Simulation summary

## C6H8N2O3 (C2/c, #15)
HSE06+D3(BJ) results
computed lowest direct bandgap: 4.551 eV

## Ge2Bi2Te5, two-dimensional crystal
GW (G₀W₀@r2SCAN) results
computed lowest direct bandgap: 1.178 eV

## K2MgCl2I2 (I4/mmm, #139), 1.5 GPa
AK13 results
computed lowest direct bandgap: 5.796 eV

## Cs4CdZnGe2 (C2/m, #12), biaxially strained by +3% in the (001) plane
DFT-LDA results
computed lowest direct bandgap: 0.250 eV

## C2H6Zn (P21/c, #14), 8 GPa
evGW@r2SCAN results
computed lowest direct bandgap: 7.005 eV

## Hf4ZrTiN4O6 (Cm, #8), 6 GPa
DFT-LDA results
computed lowest direct bandgap: 2.420 eV

## C14H4Se12 (P-1, #2)
HSE06+D3(BJ) results
computed lowest direct bandgap: 1.837 eV

## HgInTeI (P3m1, #156), biaxially strained by -1.6% in the (0001) plane
r2SCAN+D3(BJ) results
computed lowest direct bandgap: 1.412 eV

## C4Br6 (C2/m, #12)
SCAN0 results
computed lowest direct bandgap: 5.424 eV

## Al2B4As3PSb2 (Cm, #8), under uniaxial strain of +1.5% in the [010] direction
r2SCANh+SOC results
computed lowest direct bandgap: 1.071 eV

## C5H6N2O4 (P-1, #2), biaxially strained by +1% in the (010) plane
DD-RSH-CAM results
computed lowest direct bandgap: 7.651 eV

## InAlCl6 (C2), +1.5% uniaxial strain along [100], other dimensions held
HSE06+D3 results
computed lowest direct bandgap: 5.362 eV
optical transition energy (median): 10.98 eV
strain energy: 0.764 meV/atom
uniaxial stress (tension positive): 0.783 GPa

## BaAl2SnO6 (R-3, #148)
GGA-PBEsol results
computed lowest direct bandgap: 3.941 eV

## KAlSe2 (I-42d, #122), 6 GPa
HSE06 hybrid DFT results
computed lowest direct bandgap: 3.823 eV

## BaGe2Te3 (P-3m1)
vdW-DF-cx results
computed lowest direct bandgap: 1.052 eV

## LuF3 (Pmmn), on the lattice of LaF3
r2SCAN meta-GGA results
remark: doubtful: it relaxed to a cell whose proportions differ from the given one's by over 8%
computed lowest direct bandgap: 6.424 eV

## Sr3PbTi2O9 (P-3m1, #164)
SCAN results
computed lowest direct bandgap: 2.907 eV

## CdIn2S4 (R-3m), on the lattice of CdBi2S4
SCAN0 results
computed lowest direct bandgap: 2.646 eV
measured: unstrained CdIn2S4 (phase not stated): smallest direct gap 2.65 eV (77 K, photovoltaic effect)

## 3R-CuInO2, shear strain of +3% between the [1-100] and [11-20] directions
HLE16 results
computed lowest direct bandgap: 1.726 eV

## Pb2ZrSnO6 (Pmm2), +1% biaxial strain in the (001) plane
DD-RSH-CAM results
computed lowest direct bandgap: 4.572 eV

## SiSe2 (Ibam, #72)
SCAN0 results
computed lowest direct bandgap: 4.023 eV

## ordered Fe2Si1.5Ge1.5 (C222, #21), under uniaxial strain of +0.75% in the [001] direction
HSE06 hybrid DFT results
computed lowest direct bandgap: 0.772 eV

## β-FeSi2, biaxially strained by -2% in the (010) plane
DSH results
computed lowest direct bandgap: 1.597 eV
measured: unstrained FeSi2 (beta, Cmce): smallest direct gap 0.85 eV (optical)

## Ac4SiGeI4 (P2/m, #10), +2.4% biaxial (001) strain at constant perpendicular cell length
B1WC results
computed lowest direct bandgap: 1.131 eV

## BaBi2O4 (Fd-3m), on the lattice of BaLu2O4
HSE06 hybrid DFT results
computed lowest direct bandgap: 2.200 eV

## Cd5HgSe3Te3 (P3m1)
MN12-SX results
computed lowest direct bandgap: 0.621 eV

## CoRhCl6 (R-3, #148)
GGA-PBEsol results
remark: doubtful: the gap is so narrow that the bands may be crossed or inverted
computed lowest direct bandgap: 0.060 eV

## Al4C2SSe (I-4, #82)
r2SCAN meta-GGA results
computed lowest direct bandgap: 1.866 eV

## BaCa3S4 (P4/mmm), on the lattice of BaSr3S4
RS-DDH results
computed lowest direct bandgap: 3.763 eV

## RuFeP4 (P2/m, #10), biaxially strained by -1% in the (001) plane
B1WC results
remark: doubtful: the k-points may have missed a band edge, or a crossing of bands
computed lowest direct bandgap: 1.978 eV

## SnAt2 (R-3m, #166), at the lattice parameters of PbAt2
HSE06 hybrid DFT results
computed lowest direct bandgap: 1.649 eV

## ordered ZnS0.75Te0.25 (Pm, #6)
HSE06 hybrid DFT results
computed lowest direct bandgap: 1.910 eV